Calculated properties

When SrMnNiP2 in I-4m2 is calculated with r2SCAN, the saturation magnetization is 0.39 T and the spin polarization ratio at the Fermi level is 99 %.
We ran r2SCAN on Ti₄O in Pmmm, #47 (remark: metallic, and in good metals electrons carry most of the heat) and found that its B/G is 1.50, its longitudinal speed of sound is 7.49 km/s, its S-wave velocity V_S is 4.44 km/s, its average sound velocity is 4.92 km/s, its Debye temperature (Θ_D) is 606 K and its minimum lattice thermal conductivity is 1.6 W/m·K.
We ran r2SCAN on TiTaCrRh in P4mm, #99 and found that its first-neighbor distance r(Ta–Cr) is 2.62 Å, its first-neighbor distance r(Ti–Cr) is 2.62 Å and its first-neighbor distance r(Ti–Rh) is 2.70 Å.
When CuMg₂GaS₄ in I-42m, #121 is calculated with r2SCAN, the C11 is 89.3 GPa, the C12 is 59.6 GPa, the C13 is 59.0 GPa, the C33 is 96.1 GPa, the C44 is 34.9 GPa and the C66 is 42.1 GPa.
We ran r2SCAN+rVV10 on Bi2SbTe3 in P-3m1 and found that its electric field gradient V_zz at Sb is -7.05 ×10²¹ V/m², its electric field gradient asymmetry η at the antimony nucleus is 0.00, its magnitude of e²qQ/h at the Sb site is 92.6 MHz and its highest zero-field quadrupole resonance frequency of the Sb nuclei is 27.8 MHz.
We ran r2SCAN+U+rVV10 on CrCl₃·6H₂O in R-3c, #167 and found that its Bader partial charge averaged over Cr sites is 2.01 e, its Bader partial charge averaged over O sites is -1.25 e, its Bader partial charge averaged over H sites is 0.64 e and its Bader partial charge averaged over Cl sites is -0.72 e.
We ran r2SCAN on V₇Al in Cmmm, #65 and found that its net magnetization is 0.10 μB/atom.
We ran r2SCAN on Ba₂SrMoO₆ in C2/m, #12 and found that its dE_g/dP is 10.8 meV/GPa, its theoretical bandgap volume deformation potential α_V is -1.20 eV, its theoretical dE_g^dir/d ln V is -1.84 eV and its bulk modulus −V(∂P/∂V) is 111 GPa.
We ran r2SCAN on CoNiPd₂As₂ in Ibam, #72 and found that its C44 is 20.1 GPa, its C55 is 44.3 GPa and its C66 is 23.1 GPa.
When Fe11Ti5O24 in P1 is calculated with HSE06, the size of the largest magnetic moment inside any iron atomic sphere is 3.96 μ_B and the size of the largest magnetic moment inside any oxygen atomic sphere is 0.11 μ_B.
We ran r2SCAN+rVV10 shifted to the HSE06 gap on C₁₁H₈BrNO₃ in P-1, #2 and found that its theoretical excess of the optical onset over the energy gap is 0.01 eV, its threshold energy for direct absorption of 10 per micrometer is 2.96 eV, its α at 589 nm (direct transitions only) is 0.00 per μm and its η_max of an ideal 0.5 μm thick solar cell (direct transitions only) is 8.1 %.
We ran r2SCAN+rVV10 on Na₆SnCl₈ in Fm-3m, #225 and found that its formation energy is -1.94 eV atom⁻¹.
When La2Mg3Rh2 in C2/m is calculated with r2SCAN, the volume is 22.9 Å³ per atom.
We ran r2SCAN on Ba₅Ga₂As in I4/mcm, #140 and found that its shear modulus G is 13.1 GPa, its elastic modulus is 33.3 GPa, its Poisson's ratio (μ) is 0.27, its ρ is 4.88 g/cm³, its bulk modulus −V(∂P/∂V) is 24.0 GPa and its universal anisotropy is 0.32.
When Ra3Pb(SO4)4 in Pm is calculated with r2SCAN, the volume is 14.9 Å³ per atom.
When V₂MnRh₉ in P4/mmm, #123 is calculated with r2SCAN, the Bader partial charge averaged over V sites is 1.30 e, the Bader partial charge averaged over Mn sites is 0.89 e and the Bader partial charge averaged over Rh sites is -0.39 e.